Simulation summary

LiSbSe2 (R-3m, No. 166) by r²SCAN => me* 0.20 m₀
InTe-II by r²SCAN => B0 46 GPa [experiment: bulk modulus 69.7 GPa (6-coordinate)]